First-principles data

According to r2SCAN, Al3Ti8O16 (space group P-4m2) has a density ρ of 4.13 g/cm³, an energy relative to competing phases of 75 meV atom⁻¹, an E_coh per atom of 6.57 eV per atom and a DOS(E_F) of 0.09 per eV per atom.
At the phonons at Γ and the response to a field (r²SCAN) level, NbFeSb (space group F-43m) (temperature: 300, bands: hse06, carriers: electrons, doping: 19) shows an ε_static as supplied to AMSET of 40.9 and an effective polar optical phonon energy of 44 meV.